HSE06 predicts that Ca1 Hf1 Na2 Te4 (P2/m) (-1.6% biaxial strain in the (001) plane) has a lattice constant a of 7.491 Å, a lattice constant b of 4.234 Å, a lattice constant c of 7.927 Å, a density of 5.356 g/cm³, a mean distance to the nearest neighbour of 3.009 Å and a shortest distance from Te to its first shell of neighbours of 2.887 Å.